| Compound | Case | Theory | ¹⁴N HFC principal value Aii (lowest in magnitude) [MHz] | ¹⁴N HFC principal value Aii (second largest in magnitude) [MHz] | A(¹⁴N) principal value (largest in magnitude) [MHz] | Core contribution to A_iso(¹⁴N) [MHz] |
|---|---|---|---|---|---|---|
| beta-Si₃N₄ | Pt substituting for Si, charge -3, spin 1/2, about C1 symmetry, nucleus: N with 3 Si at 1.72 to 1.77 Å, 4.77 Å from the atom with the most spin | HSE06 | 4.20 | 4.27 | 6.17 | -0.51 |